Within GGA-PBEsol, tungsten substituting for vanadium (W_V) in VAu₃ [Pmmn] (1-in-8 replacement) is found to have a substitution energy of 1.66 eV.

Within HSE06 hybrid DFT, the (1 0 0) Cs₂AuMnBr₆ surface [I4/mmm] (15.4 Å thick film) is found to have a largest spin moment on one atom of 4.110 μB.

Within r2SCAN+rVV10, the (0 0 1) ScCo₄Sn₂Ge₄ surface [I4̄2m] (12.4 Å thick film) is found to have a density of states within about 0.2 eV of the Fermi level of 0.554 states/eV per atom.

Within DFT-LDA, silicon substituting for arsenic (SiAs) (site 1 of 2) in TaNbAsP [Cc] (1-in-8 replacement) (remark: doubtful: it includes the strain energy of another functional's geometry) is found to have a substitution energy of 0.75 eV.

PtAlIn₃Ga [I2₁2₁2₁] was studied in MACE-MPA-0 (machine-learned potential), where its transverse speed of sound in a polycrystal equals 1.600 km/s and its elastic Debye temperature equals 189.5 K.

Iron substituting for cobalt (FeCo) in Nb₃Mo₃CoAl [R3] (1-in-4 replacement) was studied in r2SCAN meta-GGA, where its lattice constant a equals 7.103 Å, its lattice constant c equals 8.695 Å, its mean distance from the doped site to its 12 nearest neighbours equals 2.811 Å and its change in volume per atom equals 0.199 %.

Hf substituting for Ti in L12 TiCo3 [Pm-3m] (1 in 8) was studied in PBEsol+DMFT, where its largest lasting moment of a d shell in the paramagnet equals 0.386 μB and its largest instantaneous moment of a d shell equals 1.617 μB.

Within GGA-PBEsol, HfMn₄P₂ [P4₂/mnm] is found to have a volume of 11.8 Å³ per atom.

Within GGA-PBEsol, Cd2ZnSeTe2 [Cmc21] is found to have a hole mass (harmonic mean over directions) of 0.175 m_e, a shear modulus (Hill average) of 16.99 GPa, a Young's modulus (Hill average) of 45.54 GPa, a Poisson's ratio (Hill average) of 0.340 and a longitudinal speed of sound in a polycrystal of 3.477 km/s.

A 2D form of LaBrI₂ [Cmcm] (1 monolayer) was studied in r2SCAN+D3(BJ), where its electron affinity equals 3.67 eV.

Within r2SCAN+D3(BJ), Bi₄Se₂S [C2/m] is found to have a density of states within about 0.4 eV of the Fermi level of 0.134 states/eV per atom.

A neutral titanium-on-tantalum antisite (TiTa) in Ti₂TaAg₃Al₆ [I4mm] (48-site supercell) was studied in r2SCAN+rVV10, where its density of states within about 0.4 eV of the Fermi level equals 0.598 states/eV per atom.

A neutral missing bromine atom (VBr) (site 3 of 3) in Sr₄SbBr₅ [C2/m] (relative to the pure elements, supercell of 30 atoms) was studied in HSE06 hybrid DFT, where its defect formation energy equals 4.25 eV.

Within vdW-DF2, Ce₂O₂S [P3̄m1] is found to have a net moment of 0.40 μB per atom.

A neutral Ni vacancy (site 1 of 3) in Ni3Au3InSn5 [P3m1] (36-atom cell) was studied in r2SCAN meta-GGA, where its mean outward shift of the defect site's first shell of neighbours equals -0.027 Å and its largest shift of a host atom equals 0.058 Å.

the (112̄0) Nb₂CSb surface [R3̄m] (8.2 Å thick film) was studied in HSE12s, where its work function equals 4.06 eV.